Calculated properties

## wurtzite GaN [P6_3mc, #186], technetium incorporated on the gallium sublattice, charge +2, spin 1, about C3v symmetry, nucleus: Tc with 4 N at 1.90 to 1.92 Å, part of the defect and with the most spin
PBEsol on HSE06 geometries results
remark: transition-metal guests' couplings missed their lab check; the orbital term is left out, and may be large
⁹⁹Tc Fermi contact coupling: -168 MHz
⁹⁹Tc dipolar hyperfine constant b (A∥ = a + 2b): 9.82 MHz